Within DFT-r2SCAN, MnCo$_{2}$Pd [P4mm] (at a pressure of 6 GPa) is found to have a net magnetic moment of 2.0 μB/atom.
ordered Cd$_{0.5}$Mg$_{0.5}$S$_{0.25}$Se$_{0.75}$ [P3m1] was studied in r²SCAN+D3(BJ), where its volume equals 26 Å³/atom.